Simulation summary

crystal, theory, remark, ΔE_r (each adsorbed species calculated separately) [eV]
CH3N(C)CHCHN(CH2)CH2* → CH2N(CH2)CHCH* + CH3NC* on Ni-terminated δ-Ni2Si(100) (lattice parameters b < a < c), rev-vdW-DF2, not checked against measurements, -0.33